We ran GGA-PBE on HfCrNbN3 (Imm2) (under an applied pressure of 16 GPa) and found that its N(E) within ~0.2 eV of E_F is 0.414 states/eV per atom, its spin polarisation of the electronic states near the Fermi level is 2.64 % and its largest atomic spin magnetic moment is 2.166 Bohr magnetons. When CaCuTiO4 (I4mm) (same cell size and shape as SrCuTiO4) is calculated with PBE+U, the N(E) within ~0.2 eV of E_F is 0.115 states/eV per atom.